With MACE-MPA-0 (machine-learned potential), we obtain for an isolated sheet of SnZrTiS6 a heat of formation of -1.00 eV per atom. With PET-OMat-S (machine-learned potential), we obtain for MoCrSe6 (#225) a heat of formation of 0.23 eV per atom.